r²SCAN ΔSCF on r²SCAN+rVV10 geometries gives a C atom (in C3H9Si; bonded to 3 H and Si; C-Si 1.86 Å; one of 2 alike) of reacted SiMe3Cl (split into C3H9Si (on N) and Cl (on Si)) on bare β-Si3N4(10-10) (coverage 0.76 per nm²) (remark: not checked against measurements; other products may be lower) a core-level C 1s binding-energy shift (relative to C bonded to 3 H and Si in gaseous SiMe3Cl) of -1.22 eV, an initial-state part of the C 1s shift (relative to C bonded to 3 H and Si in gaseous SiMe3Cl) of -0.06 eV and a final-state (screening) part of the C 1s shift (relative to C bonded to 3 H and Si in gaseous SiMe3Cl) of -1.16 eV.
PBEsol gives Si_Nb at the 71° mixed 1/2⟨111⟩ dislocation in Nb [Im-3m, #229] (Burgers vector 1/2⟨111⟩, line along ⟨111⟩, glide plane (110), one defect per 8.5 Å of line) (remark: the same calculation in r2SCAN missed its lab check in other metals) a binding energy to the dislocation (positive if they attract) of 0.74 eV.
harmonic transition-state theory on optB88-vdW//rev-vdW-DF2 predicts that the reaction Zr(CH3C(CH2)CH3)Cl3* → ZrCl3* + CH3C(CH2)CH3* on Al-terminated D023-ZrAl3(110) (remark: the same calculation in rev-vdW-DF2 missed its lab check on barriers) has a log10 of the forward rate constant in s⁻¹ (200 °C) of 1.1, a log10 of the forward rate constant in s⁻¹ (300 °C) of 3.3, a log10 of the forward rate constant in s⁻¹ (400 °C) of 4.9 and a log10 of the backward rate constant in s⁻¹ (300 °C, per site at unit coverages) of 6.4.
r2SCAN predicts that the (Mo(W)–P(Se)) defect complex in 2H-WSe₂ [P6₃/mmc, #194] (2H polytype, at the measured lattice, charge -1, Cs symmetry, local vibrational mode: the 2nd highest of 4) has a harmonic wavenumber of 345 cm-1.
RPBE on r²SCAN geometries predicts that substitutional gold on an tungsten site in a-Ru₄₆W₂₈N₂₆ (mean over sites) (remark: not checked against measurements; a learned potential made the glass; only 2 sites gave a value; sites were chosen for an easy hop of the host's atom) has a barrier to hop into a neighbouring W vacancy of 1.18 eV.
r²SCAN on HSE06 geometries predicts that Co on Hf's site in HfSiO4 [I41/amd] (charge +1, spin 3, about C1 symmetry, nucleus: Hf with 8 O at 2.07 to 2.28 Å, 3.87 Å from the atom with the most spin) (remark: hardly checked against measurements for such a metal; a lower, rearranged state exists; the ground state is unsure; the isotropic part lacks core polarization) has an isotropic ¹⁷⁷Hf hyperfine coupling a of -3.00 MHz and an axial ¹⁷⁷Hf hyperfine coupling b (A∥ = a + 2b) of -0.10 MHz.
HSE06 gives a Si atom (bonded to 2 O at 1.62 to 1.67 Å and 1 N at 1.75 Å; 1.4 Å from the defect's centre; 3.4 Å into the amorphous Si4O5N2 from the interface) at an O vacancy (charge 0; 4.7 Å into the amorphous Si4O5N2 from the interface) in a stack of (001)Si/Si₄O₅N₂ structure (remark: one small model of the interface) an intrinsic-atomic-orbital (IAO) charge of Si (ground state) of 1.27 e.
RPBE at r²SCAN's lattice predicts that the (P(C)–Ti(Si)) defect complex in 4H-SiC [P6₃mc, #186] (4H polytype, charge 0, Cs but nearly C3v symmetry) has a mean distance from P to 3 Si neighbours (for the defect's P) of 2.157 Å.
LAK on r²SCAN geometries gives a Ga atom (with a share of the trapped electrons; neighbours O at 1.85, 1.85 and 2.03 Å; nearest metal Ga at 2.49 Å; 1.55 Å from the defect) at an O vacancy holding one H (charge -1; as H on metal; the missing O was bonded to 2 Ga and 1 Zn; nearest metals Ga at 1.5 Å, Ga at 1.5 Å, Zn at 2.0 Å, Zn at 3.8 Å and In at 3.8 Å) in amorphous InGaZnO₄ (a-InGaZnO₄) (remark: such values missed their lab check; a learned potential made the glass; metals trap two of the electrons, and in HSE06 such forms are almost never as stable as charge +1; the sign means little, as η is near 1) a quadrupole coupling C_Q of ⁷¹Ga of 32.3 MHz and a field-gradient asymmetry η of 0.98.
HISS gives interstitial H in amorphous In-Ga-Zn oxide (In:Ga:Zn = 3:1:1) (remark: a learned potential made the glass; the activation energy is too high, to judge by measurements) a standard deviation over samples of the long-range migration barrier from the deepest site (charge +1) of 0.10 eV.
ωB97X-D3(BJ) gives the association complex formed by TiH₃Cl and SiH₄ in the gas phase before they exchange ligands to yield TiH₄ and SiH₃Cl (singlet) a Si-Cl distance (bond that the reaction forms) of 4.17 Å and a Si-Cl Mayer bond order (bond that the reaction forms) of 0.00.
r2SCAN predicts that a Nᵢ center in Ag [Fm-3m, #225] (most stable site, N next to 6 Ag) has a Bader charge of N of -1.00 e and a Bader volume of N of 9.7 Å³.
LDA on r²SCAN+rVV10 geometries gives a free-standing (001) film of 6 cation layers cut from polar orthorhombic (Pca21) Hf0.5Zr0.5O2 (polar axis c, Hf and Zr in alternate planes, 1×2 cell, with 2 × (OH⁻ added on the positive face and H⁺ added on the negative face), doped with 2 Nd for Hf and 1 O vacancy per 53 Å² cell, dopants in the outermost cation layer at the polarization's positive face) (remark: not checked against measurements; includes a lasting rearrangement of the host) a solution energy (taking up hexagonal Nd2O3 and giving off monoclinic HfO2) of -0.617 eV per Nd.
RPBE//r²SCAN+rVV10 predicts that the ligand transfer F* + Al(CH3)2(OCH3) → OCH3* + AlF(CH3)2, which hands OCH3 to a top Si atom (originally bonded to 3 O and 1 F) on α-cristobalite SiO2(101) with 4.9 F per nm² (1.63 nm² cell) (remark: r2SCAN+rVV10 missed its lab check on barriers; no saddle was found) has an activation barrier (from the adsorbed state) of -0.42 eV and an overall barrier (largest rise from any state to a later one, desorption included) of 0.16 eV.
PW6B95-D3(BJ)//ωB97X-D3(BJ) predicts that an intermediate of the gas-phase ligand exchange NbI5 + BCl3 → NbClI4 + BCl2I (singlet, with both the old and the new bonds) (remark: not checked against measurements) has an enthalpy at 298 K relative to the separated reactants of 1.2 kJ/mol.
r²SCAN+rVV10 gives a free-standing (101) film of 8 cation layers cut from polar orthorhombic (Pca21) Hf0.5Zr0.5O2 (polar axis c, Hf and Zr in alternate planes, with 1 HCl taken up on each face per 37 Å² cell) (remark: not checked against measurements; includes the effect of the field from its faces' net charge; it may have no barrier to the lower form; only metastable) an excess energy per surface area (mean of both faces, relative to the crystal and free HCl at 0 K) of 0.972 J/m², an energy relative to the bulk monoclinic (P21/c) phase and free HCl at 0 K of 317.7 meV per cation and an energy above the lowest structure found for this film of 37 meV per cation.
r2SCAN predicts that Zn substituting for Rh at the Σ3 (112)[1-10] symmetric tilt grain boundary in CsCl-type RhAl (substituting on the most open Rh site, one solute atom per 0.87 nm²) (remark: not checked against measurements) has a segregation energy from a substitutional site in bulk RhAl (negative if bound) of -0.41 eV.
r²SCAN on HSE06 geometries predicts that a Tc(Ti) center in tetragonal TiSrO₃ [I4/mcm, #140] (charge +2, spin 1/2, about C1 symmetry, nucleus: O with 1 Tc at 1.87 Å, 1 Ti at 2.13 Å and 2 Sr at 2.73 to 2.75 Å, 1.87 Å from the atom with the most spin) (remark: some of the distortion may be the host's own) has a net spin on the atom (in its Voronoi cell) of 0.100 electrons.
r2SCAN gives the (Vac(O)–Hᵢ) defect complex in monoclinic HfO₂ (on the O site with 4 Hf neighbours at a mean 2.20 Å, net spin 1 μB at charge 0 and 0 μB at charge -1, in a metastable form at charge 0) (remark: one charge is never the lowest (negative U); one vibration describes it poorly; such values missed their lab check) a Huang Rhys factor (charge 0, from the geometry of charge -1) of 31, an effective phonon energy (charge 0, along the 0/-1 configuration coordinate) of 47 meV and an effective phonon energy (charge -1, along the 0/-1 configuration coordinate) of 40 meV.
RPBE//r²SCAN+rVV10 predicts that the reaction Zr(OH)3* + F* → ZrF(OH)3(g) at the added Zr atom (originally bonded to 6 F) on β-ZrF₄(100) with one added ZrF₄ unit (1.54 nm² cell) (remark: not checked against measurements) has a desorption energy of the etch product of -0.16 eV.
HISS gives a V_O–2H complex near the a-SiO₂/β-Ga₂O₃(-201) interface (1.0 Å into the β-Ga2O3 from interface 1) (remark: one site in one model; the passivant doesn't stay bonded at the defect; includes a wider rearrangement of the stack; not checked against measurements) a passivation reaction energy (negative if exothermic) exchanging atoms with H2 molecules (Fermi level at mid-gap of β-Ga2O3) of -1.22 eV.
ωB97X-D3(BJ) gives the gas-phase ligand exchange CoCl2 + Al(C2H5)3 → Co(C2H5)Cl + Al(C2H5)2Cl a Co-C distance (new bond in the first product) of 1.95 Å, a Co-C Mayer bond order (new bond in the first product) of 1.02, a Hirshfeld charge on the Co in the first product of 0.49 e, a Al-Cl distance (new bond in the second product) of 2.11 Å, a Al-Cl Mayer bond order (new bond in the second product) of 1.14 and a Hirshfeld charge on the Al in the second product of 0.56 e.
RPBE//r²SCAN+rVV10 predicts that the ligand transfer F* + SiCl4 → Cl* + SiFCl3, which hands Cl to a top Ga atom (originally bonded to 5 F; already with 1 Cl in place of as many F) on fivefold site of GaF₃(01-12) (2.01 nm² cell) (remark: not checked against measurements; other bonds change too) has a reaction energy (from the separated reactants to the adsorbed products, before desorption) of 0.31 eV.
r²SCAN ΔSCF on r²SCAN+rVV10 geometries gives an O atom (bonded to H and C, and to Zn of the surface; accepting an H bond from O, donating an H bond to O) of intact adsorbed acetylacetone (enol) on (0001)-oriented wurtzite-phase ZnO, surface-hydroxylated to 5.6 bridging OH groups/nm² (coverage 0.92 per nm²) (remark: not checked against measurements; the slab has an unscreened polarization field; at best metastable, as a reacted form is lower; a bond of the surface opens) a core-level O 1s binding-energy shift (relative to O bonded to H and C in gaseous Hacac) of -3.16 eV, an initial-state part of the O 1s shift (relative to O bonded to H and C in gaseous Hacac) of -1.56 eV and a final-state (screening) part of the O 1s shift (relative to O bonded to H and C in gaseous Hacac) of -1.60 eV.